compound & symmetry & system & theory & remark & result \\
\hline
Sc5CuZn4 & P4/mmm & - & MVS & - & density of states within about 0.4 eV of the Fermi level 0.699 states/eV per atom \\
MgRh2Si & P4/mmm & neutral Rh-on-Si antisite, 32-atom cell & HSE06 & doubtful: a missing or small moment may come from starting with too little spin, or none & density of states within about 0.4 eV of the Fermi level 0.279 states/eV per atom \\
In7As5Sb2 & C2/m & S substituting for Sb, 1 in 4 & HSE06 & - & density of states within about 0.4 eV of the Fermi level 0.374 states/eV per atom \\
Sn3Sb2Se6 & P-31m & - & LDA & - & density of states within about 0.4 eV of the Fermi level 0.177 states/eV per atom \\
Hf$_{4}$AuSnN$_{2}$ (hafnium gold tin nitride) & No. 187 & neutral hafnium-on-tin antisite, 32-atom simulation cell & HSE06 & - & density of states within about 0.4 eV of the Fermi level 0.299 states/eV per atom \\
Pd$_{3}$CuSe$_{6}$ (palladium copper selenide) & No. 146 & nickel-on-palladium substitution (site 1 of 3), 1 of 12 replaced & r2SCAN & - & density of states within about 0.4 eV of the Fermi level 0.427 states/eV per atom \\
Ca2MgGa3Al4 & P-4m2 & neutral Al-on-Ca antisite, 30-atom cell & HSE06 & - & density of states within about 0.4 eV of the Fermi level 0.246 states/eV per atom \\
Ti3Pd5 & P4/mmm & Hf substituting for Pd (next to 9 Pd and 5 Ti), 1 in 20 & PBEsol & - & density of states within about 0.4 eV of the Fermi level 0.917 states/eV per atom \\
MnPt$_{5}$P (manganese platinum phosphide) & No. 123 & gold-on-platinum substitution (11-fold site), 1 of 20 replaced & r2SCAN & - & density of states within about 0.4 eV of the Fermi level 0.357 states/eV per atom; spin polarisation near the Fermi level 21.73 %; largest spin moment on one atom 4.313 μB \\
W$_{3}$Mo$_{3}$Cr$_{2}$N$_{8}$ (tungsten molybdenum chromium nitride) & No. 156 & carbon-on-nitrogen substitution (site 8 of 8), with 12.5% carbon & HSE06 & - & density of states within about 0.4 eV of the Fermi level 0.328 states/eV per atom \\
intermetallic Ba$_{4}$Mg$_{3}$Ag & No. 123 & indium-on-magnesium substitution (14-fold site), 1 of 12 replaced & HSE06 & - & density of states within about 0.4 eV of the Fermi level 0.799 states/eV per atom \\
TaNbMo$_{2}$C$_{2}$ (tantalum niobium molybdenum carbide) & No. 156 & neutral carbon vacancy (next to 3 Mo and 3 Ta), 24-atom simulation cell & BLYP & - & density of states within about 0.4 eV of the Fermi level 0.570 states/eV per atom \\
YbMgGe (ytterbium magnesium germanide) & No. 62 & - & LAK & - & density of states within about 0.4 eV of the Fermi level 0.092 states/eV per atom \\
BaRuIn3 & R-3m & Ir substituting for Ru, 1 in 7 & HISS & - & density of states within about 0.4 eV of the Fermi level 0.460 states/eV per atom \\
intermetallic Ti$_{4}$Co$_{5}$Ir$_{3}$ & No. 6 & - & PBEsol & - & density of states within about 0.4 eV of the Fermi level 0.952 states/eV per atom \\
A15 Nb$_{3}$Pt & - & - & r2SCAN & - & density of states within about 0.4 eV of the Fermi level 1.056 states/eV per atom \\
TaWMo$_{2}$Se$_{8}$ (tantalum tungsten molybdenum selenide) & No. 44 & indium-on-molybdenum substitution, 1 of 4 replaced & r2SCAN+D3(BJ)+SOC & - & density of states within about 0.4 eV of the Fermi level 0.520 states/eV per atom \\
Sc4BiSe3 & Pmmm & - & optPBE-vdW & - & density of states within about 0.4 eV of the Fermi level 0.628 states/eV per atom \\
Co$_{3}$Si (cobalt silicide) & No. 194 & niobium-on-cobalt substitution, 1 of 18 replaced & HISS & - & density of states within about 0.4 eV of the Fermi level 0.321 states/eV per atom \\
Ni3CuAl4 & Pmmm & Co substituting for Cu, 1 in 4 & LDA (VWN) & - & density of states within about 0.4 eV of the Fermi level 0.384 states/eV per atom \\
intermetallic YPt$_{2}$Pd & No. 123 & - & SOGGA & - & density of states within about 0.4 eV of the Fermi level 0.698 states/eV per atom \\
Rh$_{3}$IrGe$_{4}$ (rhodium iridium germanide) & No. 6 & neutral iridium self-interstitial, 32-atom simulation cell & SG4 & - & density of states within about 0.4 eV of the Fermi level 0.404 states/eV per atom \\
Hf$_{2}$TaSn$_{2}$Se$_{10}$ (hafnium tantalum tin selenide) & No. 12 & neutral tin self-interstitial, 45-atom simulation cell & mBEEF & doubtful: the cells may differ in a second way, such as a distortion that only some of them made, so their differences needn't come from the stated change & density of states within about 0.4 eV of the Fermi level 0.209 states/eV per atom \\
Ba4PoI4 & C2/m & S substituting for I (5-fold site), 1 in 12 & mBEEF & - & density of states within about 0.4 eV of the Fermi level 0.433 states/eV per atom \\